At the DFT (r2SCAN) level, the (0001) Cu6O12W surface (R-3) shows an E_vac − EF of 7.20 eV.

At the Boltzmann equation in PET-MAD, on a structure that the potential relaxed and DFT didn't level, GaNO2Zn2 (P6_3mc) (temperature: 300) shows a MLIP-BTE fraction of phonon thermal conductivity arising from intermode tunneling at room temperature of 0.23 %, a τ_4ph⁻¹/τ_tot⁻¹ for heat-carrying phonons at room temperature (machine-learned potential, Boltzmann equation) of 9.7 %, a κ-weighted median phonon MFP (MLIP, BTE, 300 K) of 235.0 nm, a MLIP lattice thermal conductivity in the a direction at room temperature from the phonon BTE of 54.33 W/(m·K), a κL along b at room temperature (BTE, MLIP) of 54.33 W/(m·K) and a lattice thermal conductivity along [001] at room temperature obtained by solving the BTE with MLIP force constants of 43.75 W/(m·K).

According to r2SCAN+U, Al3Li3MnO8 (R-3m) has an E_f of -2.81 eV atom⁻¹.

At the HSE06, on the structure from r2SCAN+U, of the electrons alone, at long wavelengths level, FeO4Ta (I4_1md) shows a double refraction of 0.104 and an index of refraction (n) of 2.287.